Simulation summary

CN/Rh(111) adsorption system by optB88-vdW//rev-vdW-DF2 (remark: the same calculation in rev-vdW-DF2 missed its lab check) → formation energy taking CH4(g), NH3(g) and H2(g) as reference states 2.19 eV
O2 molecule at an interstitial site in amorphous InGaZnO with an In:Ga:Zn ratio of 2:1:3, at a site beside a void where it rests at charge 0 as a triplet O2 molecule, with O bonded to Zn at 2.29 Å, and O bonded to In at 2.55 Å, Fermi level at the conduction band minimum, against O2 gas by DD-PBE0 (remark: a learned potential made the glass; not checked against measurements, and a related check on crystals missed; without dispersion; one site in one model) → energy of formation for charge state 0 2.56 eV, energy of formation for charge state -1 1.10 eV